compound; case; method; remark; result
clean TiN (100) facet; "reaction hexyne → C6H9* + H* (by C-H scission, with the H going to the surface's N; hexyne = 3-hexyne), simulation cell cross-section 1.16 nm²"; r2SCAN+rVV10; -; "H–N separation at the saddle point for the bond that forms 1.26 Å; dTS(C–H) of the bond cleaved in the reaction 1.47 Å; lower limit on the imaginary-mode wavenumber at the TS 1164 cm^-1"
clean monoclinic HfO2(-111) surface; intact adsorbed pyridine, θ = 0.76 nm⁻²; r2SCAN on r2SCAN+rVV10 geometries; -; vacuum level with the adsorbate relative to that of the adsorbate-free surface -1.10 eV
the gas-phase reaction MoOCl4 + SiF(OSiH3)3 → Mo(OSi(OSiH3)3)Cl4F; "second reactant: a molecular model of a fluoride; surface modeled: silica"; transition-state theory with Eckart tunneling on PBE0-D3(BJ)//ωB97X-D3(BJ); not checked against measurements; "log₁₀ of the rate coefficient in cm³ molecule⁻¹ s⁻¹ at 100 °C in the high-pressure limit -33.9; log₁₀ of the rate coefficient in cm³ molecule⁻¹ s⁻¹ at 200 °C in the high-pressure limit -30.3; log₁₀ of the rate coefficient in cm³ molecule⁻¹ s⁻¹ at 300 °C in the high-pressure limit -27.8; log₁₀ of the rate coefficient in cm³ molecule⁻¹ s⁻¹ at 400 °C in the high-pressure limit -26.1"
amorphous InGaZnO4 with a low mass density of 5.53 g cm⁻³; O atom (bonded to 3 In and 1 Ga at 1.78 to 2.43 Å), undefected host, quenched structure no. 3; r2SCAN with semicore states; "such values missed their lab check; a learned potential made the glass"; NQCC C_Q for ¹⁷O -3.46 MHz
amorphous In-Ga-Zn oxide (In:Ga:Zn = 2:1:1); "O atom (bonded to 2 In, 1 Ga and 1 Zn; 3.04 Å from the defect) at interstitial H (charge -1; as a hydroxyl; nearest metals In at 2.7 Å, In at 2.8 Å, In at 2.9 Å, Ga at 2.9 Å and Ga at 2.9 Å)"; LAK on r2SCAN geometries; "such values missed their lab check; a learned potential made the glass; metals trap two of the electrons, and in HSE06 such forms are almost never as stable as charge +1; includes a lasting rearrangement of the glass"; NQCC C_Q for ¹⁷O -3.04 MHz
vapor-phase elimination of atomic H from CH3I to give CH2I; -; ωB97M-V//ωB97X-D3(BJ); not checked against measurements; BDE at 0 K 4.29 eV
aqueous reaction H2O2 + H14Si9 (SMILES [SiH2]1[SiH]2[SiH2][SiH]3[SiH2][SiH]1[SiH2][SiH]3[SiH2]2) → H2O + H14OSi9 (SMILES O1[SiH2][SiH]2[SiH2][SiH]3[SiH2][SiH]1[SiH]([SiH2]2)[SiH2]3); 1 mol dm⁻³ in pure water, undissociated forms, no explicit solvent; LC-ωPBE-D3(BJ)/SMD//B3LYP-D4; checked against only a few measurements; Gibbs free energy of reaction at 25 °C -462.8 kJ/mol
organosilicate glass (SiCOH) with CH3/Si = 2/3 (Si27C18O45H54 model); reaction Si-O + HBr → Si-Br + H-O of one molecule with one Si-O bond, for the bond with the lowest-energy transition state found; r2SCAN+rVV10; "barely checked against measurements; the glass is a bond-switching model; probably about 0.2 eV too low, to judge by coupled cluster on molecules"; activation energy relative to the molecule's lowest-energy state next to the bond 0.87 eV